First-principles data

compound & system & theory & remark & result \\
\hline
NaCl-type AlN with 4.17% Ga and 4.17% Y substitution on the cation sublattice & stress-free, one quasi-random Al44Ga2Y2N48 cell & DFT (LDA) & not checked against measurements & lattice parameter a 4.067 Å \\
HF-assisted water attack on SiH₂(SiH₃)–Br (molecular model of halogen-etched silicon) with Si–Br bond rupture in aqueous solution & 3 further explicit waters, etchant at 1 mol/L, associative path & ωB97M-V/SMD//B3LYP-D4 & this method missed its lab check; another of the molecules may react from a side branch more easily; rough, as its top isn't a saddle & contribution of the gas-phase electronic energy to Δ‡G at T = 25 °C -21.3 kJ/mol; continuum solvation contribution to the Gibbs energy of activation at 25 °C 1.5 kJ/mol; ZPE contribution to ΔG‡ at 25 °C 3.7 kJ/mol; thermal enthalpy contribution to the Gibbs free energy of activation at 25 °C 2.5 kJ/mol; entropic contribution (−TΔS‡) to the Gibbs free energy of activation at 25 °C 45.8 kJ/mol \\